DFT results

Task: estimate the scalar-relativistic r²SCAN result for a single gas-phase pair of neutral Pd and Tl atoms (lowest-lying state found, rV(r)/(Z_1Z_2) in atomic units) (remark: not checked against measurements).
Answer: screening function (0.9 Å apart) 0.00813 and screening function (1 Å apart) 0.00573

Task: estimate the GGA-PBEsol result for the W/N/W sandwich with bcc (110) leads and an N coverage of 3.5 atoms/nm² (stack given from the bottom upwards, close-packed rows aligned) (remark: the same calculation in r2SCAN missed its lab check; an idealized interface).
Answer: work of separation (at the weakest cut) 5.90 J/m²

Q: What does rev-vdW-DF2 give for an adsorption layer of SiH₃ on the (021) facet of TiSi₂ (C49 phase, silicon termination, cell edges a < c < b) (1.36 nm² of surface per periodic cell) (remark: at best metastable in rev-vdW-DF2)?
A: The work function (7.4 per nm²) is 4.53 eV and the mean Bader charge per adsorbate (7.4 per nm²) is -0.08 e.

Q: What does HSE give for a missing Mg atom in rocksalt magnesium oxide (charge -1, spin 1/2, about C4v symmetry, nucleus: Mg with 6 O at 2.01 to 2.22 Å, 2.22 Å from the atom with the most spin) (remark: HSE06, which gave the structure, may spread the hole too far; the isotropic part lacks core polarization)?
A: The principal ²⁵Mg hyperfine value (smallest in size) is 3.79 MHz, the principal ²⁵Mg hyperfine value (middle in size) is 6.34 MHz and the principal ²⁵Mg hyperfine value (largest in size) is 6.34 MHz.

Q: What does r²SCAN+rVV10 give for SiMe3(OEt) adsorbed on Mo(110), with half a layer of O in threefold hollows (2×1) (coverage 0.89 per nm², reacted: split into SiC3H9 (on O) and C2H5O (on Mo), 1 Si-O bond opened) (remark: not checked against measurements; other products may be lower)?
A: The reactive adsorption energy from the gas (negative if exothermic) is -2.11 eV.

Task: estimate the GGA-PBEsol result for randomly distributed Cl_N substitutional defects in tetragonal W₂N (ditungsten nitride) (space group I4₁/amd, #141) (concentration 9% on the nitrogen sublattice, 3.1 per 100 sites overall) (remark: a cell changed shape, which a film might not allow).
Answer: density of states at the Fermi level 0.53 states/(eV atom)

Task: estimate the PBEsol ΔSCF on r²SCAN+rVV10 geometries result for a C atom (bonded to 4 C) of intact adsorbed tBuCOOH on Cu(111) (clean surface) (θ = 1.14 nm⁻²) (remark: not checked against measurements; the hole is probably overscreened in this small cell; a charge-transfer final state, so the main line may lie higher).
Answer: core-level C 1s binding-energy shift (relative to C bonded to 4 C in gaseous tBuCOOH, after adding the adsorbate-free surface's work function) -0.52 eV

Task: estimate the RPBE//r²SCAN+rVV10 result for H-terminated Si(111) (one H per top Si atom) with 1.7 HF per nm² adsorbed (simulation cell with a 1.15 nm² cross-section parallel to the surface) (remark: a rebuilt layer, which a real surface needn't reach; r2SCAN+rVV10 missed its lab check on level shifts).
Answer: shift of the vacuum level from the unmodified surface (against the potential deep in the slab) 0.25 eV

Task: estimate the CCSD(T)//ωB97X-D3(BJ) result for the dissociative attachment of a free electron to NiOCl (gas phase, products NiCl⁻ and O) (remark: not checked against measurements; some of this molecule's thresholds have a large triples correction; a ground state's spin is unsure).
Answer: thermochemical threshold energy at 0 K 2.43 eV

Q: What does B2GP-PLYP-D3(BJ)//ωB97X-D3(BJ) give for gaseous Ta(OH)3 (name: trihydroxotantalum) (remark: not checked against measurements; spin-contaminated; the ion is at best metastable)?
A: The adiabatic electron affinity is -0.10 eV and the anion vertical detachment energy is 0.64 eV.

Task: estimate the PBE0-D3(BJ) result for the gas-phase reaction [AlMe2(OEt)]2 → 2 AlMe2(OEt) (remark: not checked against measurements).
Answer: dissociation enthalpy at 298 K 247.9 kJ/mol and reaction entropy at 298 K and 1 bar 231 J/(mol K)

Task: estimate the PBEsol + Boltzmann transport with a constant mean free path result for Nb2CAs MAX phase (space group P63/mmc) (r2SCAN structure) (remark: the same calculation in r2SCAN missed its lab check).
Answer: ordinary weak-field Hall coefficient at 295 K (negative if electron-like) (field along a) -0.409 ×10⁻¹⁰ m³/C, ordinary weak-field Hall coefficient at 295 K (negative if electron-like) (field along c) -2.10 ×10⁻¹⁰ m³/C and ordinary weak-field Hall coefficient at 295 K (negative if electron-like) (averaged over directions) -0.973 ×10⁻¹⁰ m³/C

Task: estimate the r²SCAN result for N on O's site in amorphous In-Zn oxide (In:Zn = 1:5) (mean over sites) (remark: a learned potential made the glass; not checked against measurements, and a related check on crystals missed; a single hole may be bound too weakly).
Answer: effective correlation energy U 0.18 eV

Task: estimate the ωB97M-V/SMD//B3LYP-D4 result for the aqueous cleavage of the Sn-O bond of Sn(CH3)(OH)2-OSn(OH)2CH3 (a cluster model of a tin-oxo resist) by H2O2 (keeping its O-O bond) (3 additional explicit waters, etchant concentration 1 mol/L, via initial coordination of the entering group to the metal) (remark: this method missed its lab check; the metal has fewer neighbors than in many solids, so may react far more easily than its film; the metal may hold too few waters; ωB97M-V's barriers on metals are below measured ones; forms with a further bridge, which can be much lower, were left out).
Answer: Gibbs energy barrier at 25 °C (largest rise from the reactants or any minimum reached first) 29.5 kJ/mol and log10 of the Eyring rate per bond in s⁻¹ (25 °C, 1 mol/L of etchant) 7.6

Task: estimate the RPBE//r²SCAN+rVV10 result for the reaction O-Sn(NMe2)3* → O-SnH(NMe2)2* + MeN=CH2 (β-hydride elimination; following O-H* + Sn(NMe2)4 → O-Sn(NMe2)3* + HNMe2; the grafted Sn is bonded to one O and one OH of the surface) on hydroxylated rutile SnO2(110), with 4.7 terminal OH and 4.7 bridging OH per nm² (1.29 nm² cell) (remark: not checked against measurements; a lower path may exist; other bonds change too; sensitive to the slab's thickness).
Answer: activation barrier (from the start of the path) 1.81 eV and reverse barrier (from the adsorbed products) 1.13 eV

Task: estimate the r²SCAN on HSE06 geometries result for a vacancy of Al in alpha-Al2O3 (space group R-3c) (charge -2, spin 1/2, about C1 symmetry, nucleus: Al with 6 O at 1.83 to 1.95 Å, 1.87 Å from the atom with the most spin).
Answer: quadrupole coupling eQVzz/h of ²⁷Al -1.51 MHz and net spin on the atom (in its Voronoi cell) -0.007 electrons

Task: estimate the PBE0-D3(BJ)//ωB97X-D3(BJ) result for the gas-phase reaction C6H5NH2 + Si(OCH3)(OSiH3)3 → CH3OH + Si(OSiH3)3(NHC6H5) (second reactant: a molecular model of a methoxy group; surface modeled: silica) (remark: not checked against measurements).
Answer: reaction enthalpy at 298 K 35.8 kJ/mol

Q: What does HSE06 on r²SCAN geometries give for an O atom (bonded to 1 In, 1 Ga and 1 Zn; 3.73 Å from the defect) at interstitial H (charge +1; as a hydroxyl; nearest metals Ga at 2.4 Å, In at 2.6 Å, In at 2.8 Å, Zn at 2.9 Å and Ga at 3.1 Å) in amorphous phase of InGaZnO₄ (270 K/ps quench) (remark: such values missed their lab check; a learned potential made the glass)?
A: The quadrupole coupling C_Q of ¹⁷O is -3.55 MHz.

Task: estimate the PBEsol on rescaled r²SCAN geometries result for a freestanding 0.67-nm-thick (110)-oriented thin film of cubic Rh (rhodium) (space group Fm3̄m, #225) (slab of 5 atomic layers, ordered N adlayer (9.8 atoms/nm²) on the top surface) (remark: functionals differ widely on its moments).
Answer: density of states at the Fermi level (per atom of the conductor) 1.79 states/(eV atom)

Q: What does HISS give for near-interfacial V_O defect with one N atom added, a-HfO₂ on a-InGa₃Zn₂O₈ (6.3 angstroms inside the InGa₃Zn₂O₈ (amorphous) from interface 1) (remark: one site in one model; a nearby site is lower; a lower state of another sort isn't counted; a lower structure may be missing; not checked against measurements)?
A: The passivation reaction energy (negative if exothermic) exchanging atoms with N2 molecules (Fermi level at mid-gap of amorphous InGa3Zn2O8) is 1.78 eV and the passivation reaction energy (negative if exothermic) from NH3, releasing 3/2 H2 (Fermi level at mid-gap of amorphous InGa3Zn2O8) is 3.00 eV.

Q: What does dielectric-dependent range-separated hybrid r²SCAN give for N on S's site in free-standing monolayer SnS (puckered) (remark: such values missed their lab check)?
A: The transition level above valence band (+1/0) is 0.72 eV, the transition level below conduction band (+1/0) is 2.36 eV, the transition level relative to the vacuum level (+1/0) is -4.95 eV, the transition level above valence band (0/-1) is 1.18 eV, the transition level below conduction band (0/-1) is 1.91 eV and the transition level relative to the vacuum level (0/-1) is -4.50 eV.

Q: What does r²SCAN+rVV10 give for the reaction P=O + HF → P(F)-OH of one molecule with one P=O bond in borophosphosilicate glass with three B and two P to 14 Si (modelled as Si28B6P4O75) (at one 1.45 Å bond picked for a low transition state, with the attacked P bonded to 4 O, and the double bond's O to 1 P, with the molecule beside it, before it reacts) (remark: the glass is a bond-switching model)?
A: The distance from the attacked P to the double bond's O is 1.47 Å, the distance from the attacked P to the molecule's F is 3.49 Å, the distance from the molecule's F to the transferred H is 1.00 Å and the distance from the double bond's O to the transferred H is 1.39 Å.

Q: What does PBE0-D3(BJ)//ωB97X-D3(BJ) give for the InI + Br⁺ + 2e⁻ channel in the electron ionization of gas-phase InBrI (remark: not checked against measurements)?
A: The thermochemical threshold energy at 0 K is 13.39 eV.

Task: estimate the PBE0-D3(BJ)/SMD//B3LYP-D4 result for the Ge-Ge bond oxidation by aqueous H₂O₂ in wet etching of germanium (modeled as a Ge(GeH₃)₂(OH)-GeH₃ cluster) (oxidation in a single elementary step, 1 molar etchant, 3 more waters included explicitly) (remark: this method missed its lab check; the change with temperature is unreliable; B3LYP-D4 and ωB97M-V disagree, so the saddle may be misplaced; ωB97M-V's barriers for Ge and SiGe are far above those from measured etch rates).
Answer: log10 of the Eyring rate per bond in s⁻¹ (80 °C, 1 mol/L of etchant) -8.6